a free-standing (0001) film of 6 cation layers cut from wurtzite (P63mc) ZnO, 2×2 cell, with 4 × (F⁻ added on the positive face and H⁺ added on the negative face) per 36 Å² cell
functional: r²SCAN+rVV10
remark: not checked against measurements; the relaxation didn't fully converge; without spin, though a triplet is lower in r2SCAN+rVV10; includes the effect of the field from its faces' net charge
surface excess stress per side of the slab, parallel to the 6.46 Å cell axis (negative if compressive): 4.60 N/m
excess stress per surface transverse to the 6.46 Å cell edge (positive values tensile): 4.72 N/m
absolute excess shear stress per surface along the 6.46 Å lattice vector: 0.09 N/m